Calculations on the point defect C$_\text{O}$ in Ti$_{2}$Ba$_{3}$O$_{7}$ (Fmm2) (site 16e at 0.24 0.09 0.27, in the growth that favours it most) with r²SCAN with HSE06 band edges yield a formation energy with Fermi level at valence band top (charge +4) of -6.96 eV and a formation energy with Fermi level at valence band top (charge +3) of -4.06 eV.